Calculations on Ni<sub>3</sub>GeS<sub>5</sub> in P2<sub>1</sub>/c with r²SCAN+rVV10 yield a V/N of 17 Å^3/atom.
Calculations on InTaO in P4mm with r2SCAN yield a calculated band gap of 0.0 eV.